Simulation summary

Crystal & Space group & System & Functional & Remark & Result \\
\hline
thortveitite-type Sc2Ge2O7 & C2/m & Pb substituting for Sc, 25% Pb & vdW-DF-cx & doubtful & total magnetic moment per cell 0.000 μB; largest local magnetic moment (spin contribution) 0.000 μB \\
hexagonal lanthanum oxide & - & erbium-on-lanthanum substitution (ErLa), on 1 of 18 sublattice sites & PBEsol & - & total magnetic moment per cell 3 μB; largest local magnetic moment (spin contribution) 2.865 μB \\
cubic RbMgBO$_3$ & P2$_1$3, no. 198 & neutral magnesium vacancy (VMg), 24-atom supercell & HLE16 & - & total magnetic moment per cell 2 μB; largest local magnetic moment (spin contribution) 0.357 μB \\
orthorhombic silver dicyanamide & Pnma, no. 62 & arsenic-on-carbon substitution (AsC) (site 2 of 2), on 1 of 16 sublattice sites & r2SCAN & - & total magnetic moment per cell 1.001 μB; largest local magnetic moment (spin contribution) 0.459 μB \\
ZnWO4 & P2/c & Mo substituting for Zn, 1 in 4 & r2SCAN & - & total magnetic moment per cell 4 μB; largest local magnetic moment (spin contribution) 1.845 μB \\
NaAgTl2F6 & R3 & O substituting for F (2-fold site), 1 in 18 & r2SCAN & - & total magnetic moment per cell 1 μB; largest local magnetic moment (spin contribution) 0.479 μB \\
Ca2VMnO7 & Cm & neutral O vacancy (site 3 of 5), 33-atom cell & PBEsol & - & total magnetic moment per cell 8 μB; largest local magnetic moment (spin contribution) 2.168 μB \\
HfZrInAl & P4mm & Fe substituting for Al, 1 in 8 & PBEsol & doubtful & total magnetic moment per cell 0.871 μB \\
K2NiF4-type strontium orthotitanate & - & molybdenum-on-titanium substitution (MoTi), on 1 of 5 sublattice sites & r2SCAN+rVV10 & doubtful: the moment doesn't fit the electron count, so bands are partly filled on this k-mesh & total magnetic moment per cell 1.778 μB; largest local magnetic moment (spin contribution) 0.951 μB \\
InAl2P2As & P63mc & Si substituting for As, 1 in 8 & SCAN+rVV10 & doubtful: the moment doesn't fit the electron count, so bands are partly filled on this k-mesh & total magnetic moment per cell 0.556 μB; largest local magnetic moment (spin contribution) 0.095 μB \\
cubic copper(I) tetracyanoborate & P$\bar{4}$3m, no. 215 & cadmium-on-copper substitution (CdCu), on 1 of 4 sublattice sites & r2SCAN & - & total magnetic moment per cell 1 μB; largest local magnetic moment (spin contribution) 0.026 μB \\
rhombohedral LaSb$_5$O$_{12}$ & R$\bar{3}$m, no. 166 & lead-on-antimony substitution (PbSb) (6-fold site), on 1 of 10 sublattice sites & r2SCAN+rVV10 & - & total magnetic moment per cell 1 μB; largest local magnetic moment (spin contribution) 0.078 μB \\
tetragonal VPt$_9$Pd$_2$ & P4/mmm, no. 123 & gold-on-platinum substitution (Au$_\text{Pt}$) (site 4 of 4), on 1 of 36 sublattice sites & r2SCAN & doubtful & total magnetic moment per cell 3.004 μB \\
hexagonal barium titanate & P6$_3$/mmc, no. 194 & scandium-on-titanium substitution (ScTi) (site 1 of 2), on 1 of 6 sublattice sites & PBEsol & doubtful & total magnetic moment per cell 0.127 μB; largest local magnetic moment (spin contribution) 0.013 μB \\
wolframite-type magnesium tungstate & - & bromine-on-oxygen substitution (BrO) (next to 1 W), on 1 of 16 sublattice sites & MS0 & - & total magnetic moment per cell 0.999 μB; largest local magnetic moment (spin contribution) 0.704 μB \\
hexagonal BaAlBO$_3$F$_2$ & P$\bar{6}$2c, no. 190 & arsenic-on-oxygen substitution (AsO), on 1 of 18 sublattice sites & r2SCAN & - & total magnetic moment per cell 1 μB; largest local magnetic moment (spin contribution) 0.251 μB \\
tetragonal Rb$_2$CdCl$_2$Br$_2$ & I4/mmm, no. 139 & neutral bromine vacancy (VBr), 35-atom supercell & DD-r2SCANH & doubtful & total magnetic moment per cell 1 μB \\
cubic CaCu$_3$Sn$_4$O$_{12}$ & Im$\bar{3}$, no. 204 & neutral copper vacancy (VCu), 40-atom supercell & PBEsol & - & total magnetic moment per cell 3 μB; largest local magnetic moment (spin contribution) 0.516 μB \\
orthorhombic NiVO$_4$ & Imma, no. 74 & titanium-on-vanadium substitution (Ti$_\text{V}$), on 1 of 6 sublattice sites & optPBE-vdW & doubtful: the moment doesn't fit the electron count, so bands are partly filled on this k-mesh & total magnetic moment per cell 3.583 μB; largest local magnetic moment (spin contribution) 0.554 μB \\
cubic Cs$_2$TlTiCl$_6$ & Fm$\bar{3}$m, no. 225 & zirconium-on-titanium substitution (ZrTi), on 1 of 4 sublattice sites & r2SCAN & - & total magnetic moment per cell 4 μB; largest local magnetic moment (spin contribution) 1.132 μB \\
rhombohedral cesium iodate & R3m, no. 160 & silicon-on-iodine substitution (SiI), doped with 14.3% silicon and biaxially strained by -1.6% in the (0001) plane & PBEsol & doubtful & total magnetic moment per cell 0.409 μB; largest local magnetic moment (spin contribution) 0.085 μB \\
orthorhombic nickel selenite & Pnma, no. 62 & neutral selenium vacancy (VSe), 40-atom supercell & r2SCAN & not the ground state & total magnetic moment per cell 20 μB; largest local magnetic moment (spin contribution) 1.815 μB \\
rock-salt SnSe & Fm-3m & Co substituting for Sn, 12.5% Co & PBEsol+U & doubtful: the moment doesn't fit the electron count, so bands are partly filled on this k-mesh & total magnetic moment per cell 2.326 μB; largest local magnetic moment (spin contribution) 1.973 μB \\
tetragonal La$_2$MoO$_6$ & I4$_1$/acd, no. 142 & lead-on-molybdenum substitution (PbMo), on 1 of 4 sublattice sites & PBEsol & - & total magnetic moment per cell 2 μB; largest local magnetic moment (spin contribution) 0.162 μB \\
monoclinic InGaN$_2$ & Pc, no. 7 & neutral gallium vacancy (VGa) (site 1 of 2), 32-atom supercell & PBEsol & - & total magnetic moment per cell 2.975 μB; largest local magnetic moment (spin contribution) 0.531 μB \\
orthorhombic InGa$_2$P$_3$ & Pmn2$_1$, no. 31 & neutral gallium-on-phosphorus antisite (GaP) (next to 1 Ga and 3 In), 24-atom supercell & LDA & doubtful & total magnetic moment per cell 0.181 μB; largest local magnetic moment (spin contribution) 0.041 μB \\
orthorhombic Mg$_3$S$_2$Se & Immm, no. 71 & arsenic-on-sulfur substitution (AsS), on 1 of 18 sublattice sites & HSE06 & - & total magnetic moment per cell 1 μB; largest local magnetic moment (spin contribution) 0.410 μB \\
rhombohedral SnGe$_2$Si$_3$N$_8$ & R$\bar{3}$m, no. 166 & oxygen-on-nitrogen substitution (ON) (next to 1 Ge and 3 Si), on 1 of 16 sublattice sites & r2SCAN & - & total magnetic moment per cell 0.999 μB; largest local magnetic moment (spin contribution) 0.178 μB \\
hexagonal LiSrP & P6$_3$/mmc, no. 194 & neutral phosphorus vacancy (VP), 24-atom supercell & r2SCAN & - & total magnetic moment per cell 1 μB; largest local magnetic moment (spin contribution) 0.045 μB \\
AlSCl & P21/m & neutral S-on-Cl antisite, 48-atom cell & r2SCAN+D3(BJ)-ATM & - & total magnetic moment per cell 1 μB; largest local magnetic moment (spin contribution) 0.555 μB \\
monoclinic Ga$_5$AlN$_4$As$_2$ & Cm, no. 8 & neutral arsenic vacancy (VAs) (next to 2 Al and 2 Ga), 36-atom supercell & TM & doubtful & total magnetic moment per cell 0.260 μB; largest local magnetic moment (spin contribution) 0.015 μB \\
h-yttrium indium oxide & - & tungsten-on-yttrium substitution (WY) (site 2 of 2), on 1 of 6 sublattice sites & optB88-vdW & doubtful: the moment doesn't fit the electron count, so bands are partly filled on this k-mesh & total magnetic moment per cell 1.691 μB; largest local magnetic moment (spin contribution) 1.507 μB \\